compound	symmetry	system	method	remark	result
TiVNb6	P4/mmm, No. 123	-	PET-MAD-S 1.6 (machine-learned potential)	-	elastic modulus C44 16.49 GPa; Poisson's ratio (Hill) 0.418; speed of sound (longitudinal, polycrystalline) 4.439 km s⁻¹; shear sound speed (polycrystalline) 1.665 km s⁻¹; θ_D^el 216.6 K
LaAgSi	I41md, No. 109	-	r2SCAN+SOC	-	volume 24 A^3/atom
Sc2Sb	P4/nmm, No. 129	-	r2SCAN	-	density of states N(E) averaged over approximately E_F ± 0.4 eV 0.796 states/eV per atom
Ga2SnSi3O11	P1	-	DD-r2SCANH	-	calculated minimum direct band gap 6.726 eV
SrAuCuSi2	I-4m2, No. 119	uniaxial [001] strain of +1.6%	HSE06	-	density of states N(E) averaged over approximately E_F ± 0.2 eV 0.257 states/eV per atom; strain energy E_s 2.080 meV atom⁻¹; uniaxial tensile stress (negative in compression) 1.881 GPa
Al5P3AsSb	R3m, No. 160	-	r2SCAN+SOC	-	enthalpy of formation -0.6 eV per atom
NaLiAu2Pb2Te4	P2	-	optB86b-vdW	-	enthalpy of formation -0.4 eV per atom
YScO3	R3c	-	r2SCAN	-	volume 13 A^3/atom
Ta4Zr2C3	P31m, No. 157	-	HSE06	without LO-TO splitting	highest Γ-point phonon frequency 659 cm^-1
Ga2AlP2As	Imm2, No. 44	under biaxial strain of +1% in the (010) plane	r2SCAN	-	largest As–ligand distance in the first coordination shell 2.457 Å; out-of-plane strain ε_⊥ for the (010) orientation -0.512 %
Ag2ThBr6	P-31m	-	rVV10	doubtful	harmonic average of the effective mass of holes over crystal directions 1.169 m_0
LiAlS2	I-42d, No. 122	-	rVV10	-	volume 20 A^3/atom
Ca2AuAg	P4/mmm	-	PBEsol	-	density of states N(E) averaged over approximately E_F ± 0.2 eV 0.684 states/eV per atom; avg. Fermi velocity v_F 6.274 10⁵ m/s; arithmetic mean of the Voigt and Reuss shear moduli 21.28 GPa; Hill-averaged Young's modulus 55.92 GPa; elastic modulus C11 81.14 GPa; elastic modulus C12 29.18 GPa
Cd2Ge2As3P	C2, No. 5	-	PET-MAD-S 1.6 (machine-learned potential)	-	volume 25 A^3/atom
FrGaO2	I-42d, No. 122	-	r2SCAN	-	static dielectric constant κ 13
Eu2O2Se	P-3m1	-3% uniaxial strain along [11-20]	PBEsol	-	density of states N(E) averaged over approximately E_F ± 0.2 eV 1.923 states/eV per atom; spin polarization near the Fermi level 97.73 %; largest local magnetic moment (spin contribution) 6.127 Bohr magnetons; strain energy E_s 5.256 meV atom⁻¹; uniaxial tensile stress (negative in compression) -3.154 GPa